Computed values

Formula & Symmetry & Case & Method & Remark & Result \\
\hline
wurtzite GaN & P6_3mc & Re_Ga defect, charge +2, spin 1, about C3v symmetry, nucleus: Ga with 4 N at 1.92 to 2.04 Å, 3.21 Å from the atom with the most spin, mean of 3 alike & PBEsol on HSE06 geometries & - & quadrupole coupling eQVzz/h of ⁶⁹Ga 30.3 MHz; net spin on the atom (in its Voronoi cell) 0.016 electrons \\
β-Ga2O3 & C2/m & S on O's site next to S on O's site, charge +1, spin 1/2, on the O site with 3 Ga at a mean 1.91 Å and the O site with 3 Ga at a mean 1.91 Å, about Ci symmetry, nucleus: Ga with 4 O at 1.83 to 1.86 Å, 4.77 Å from the atom with the most spin, mean of 2 alike & PBEsol on HSE06 geometries & this charge is never the stable one; the sign means little, as η is near 1 & quadrupole coupling eQVzz/h of ⁶⁹Ga -14.5 MHz \\